Calculated properties

thermal ALD of Rh on Rh(100) from Rh(CH2CHCHCH2)Cp, then H2O, doses: 10 Pa for 2 s then 100 Pa for 10 s, with 5 s purges by a mean-field microkinetic model on RPBE//rev-vdW-DF2 (worse than guessing on published processes) (remark: this model missed its lab check; the precursor already loosens a ligand as it lands; the model has no sink for the precursor's carbon, so any that stays limits growth; saturation is unsure, as dense layers rebuild the surface; no growth of Rh, with solid C favoured; that may be false, as this functional puts deposition too far uphill) → net areal density of Rh atoms added per cycle at 100 °C 0.00 atoms/nm², net areal density of Rh atoms added per cycle at 200 °C 0.010 atoms/nm²